Compound; Symmetry; Functional; Result
Al7 Ba2 Ge1; P-4m2, tetragonal; DFT (r2SCAN); formation energy from the elements -0.29 eV per atom
V2TaIr; P42/mmc; DFT (r2SCAN); ρ(300 K) 23.7 μΩ cm
In2 S1 Sn1; I-42d, tetragonal; DFT (r2SCAN); "cell parameter a 6.233 Å; unit-cell parameter c 12.79 Å; density 5.085 g/cm3; ⟨d_NN⟩ 2.694 Å; shortest S–X distance (X in the first shell) 2.665 Å; distance from S to its farthest first-shell neighbor 2.665 Å"
Ba7SrSi16; Pm; DFT (r2SCAN); formation energy from the elements -0.45 eV per atom